Calculated properties

Crystal & Space group & Theory & Formation enthalpy [eV per atom] & experiment \\
\hline
orthorhombic I2N2TiZr & Pmm2 & r2SCAN+D4 & -1.5 & - \\
SrAlHO2 & P4/mmm & DFT-r2SCAN & -2.5 & - \\
tetragonal N2SnSr & I-42d & DFT-r2SCAN & -0.5 & - \\
tetragonal H2TcTi2 & I4/mmm & DFT-r2SCAN & -0.5 & - \\
monoclinic CaLi3O5Ta & Cm & DFT-r2SCAN & -2.8 & - \\
trigonal Nb2O & P-31m & DFT-r2SCAN & -1.3 & - \\
rhombohedral Ba2BiLuO6 & R-3 & DFT-r2SCAN & -2.7 & - \\
tetragonal HfO6Pb2Ti & I4mm & DFT-HSE06 & -2.5 & - \\
tetragonal HgIn2SiTe4 & I-42m & r2SCAN+rVV10 & -0.2 & - \\
orthorhombic InLaNi4 & Cmmm & DFT-r2SCAN & -0.3 & - \\
NbOCl3 & Imm2 & r2SCAN+D4 & -2.0 & NbOCl3 (P42/mnm): formation enthalpy -879.5 kJ/mol (298 K) \\
NaScF4 & Cc & DFT-r2SCAN & -3.8 & - \\
orthorhombic CaCu2Se4Sn & I222 & DFT-r2SCAN & -0.7 & - \\
Li4Au2InSn & P-4m2 & DFT-r2SCAN & -0.5 & - \\
orthorhombic CdLiZn & Pnma & DFT-r2SCAN & -0.2 & - \\
PbHgBr4 & C2/m & rev-vdW-DF2 & -0.6 & - \\